First-principles data

When a gallium vacancy near the interface of SiO$_{2}$ with the two polar faces of GaN (GaN/SiO$_{2}$, Ga-polar (0001) GaN at interface 1, 6.0 Å into GaN, 4×N coordination, E$_{F}$ at VBM of GaN, against α-Ga) is calculated with DFT (r2SCAN) (remark: one site in one model; not converged with the cell's size; an unsure charge correction; not checked against measurements), the formation energy for a defect charge of -2 is 9.67 eV and the formation energy for a defect charge of -3 is 11.36 eV.

We ran hybrid DFT (HSE06) on interstitial O near the interface of SiO2 on 4H-SiC(11-20) (1.4 Å into the 4H-SiC from interface 1, bonded to 2 Si at charge +2, bonded to 3 Si at charge -2, Fermi level at the VBM of 4H-SiC, against O2 molecules) (remark: one site in one model; includes a wider rearrangement of the stack; its rebonding leaves an atom further out short of a bond; the defect moves or rebonds away from this site; not checked against measurements) and found that its formation energy for a defect charge of +2 is -1.90 eV and its formation energy for a defect charge of +1 is -1.96 eV.

We ran hybrid DFT (HSE06) on HfO$_{2}$/GaN(0001) interface with a nearby nitrogen vacancy (3.5 Å into the GaN from interface 2, the N face, (000-1), of GaN against HfO2, at a site bonded to 4 Ga, Fermi level at the VBM of GaN, against N2 molecules) (remark: one site in one model; not checked against measurements) and found that its formation energy for a defect charge of +3 is -0.86 eV, its formation energy for a defect charge of +2 is 0.00 eV, its formation energy for a defect charge of +1 is 0.72 eV, its formation energy for a defect charge of 0 is 3.99 eV and its formation energy for a defect charge of -1 is 7.02 eV.

When CN adsorbed on the Ir (100) facet is calculated with optB88-vdW//rev-vdW-DF2 (remark: the same calculation in rev-vdW-DF2 missed its lab check), the reaction energy to form it from the gases CH$_{4}$, NH$_{3}$ and H$_{2}$ is 1.59 eV.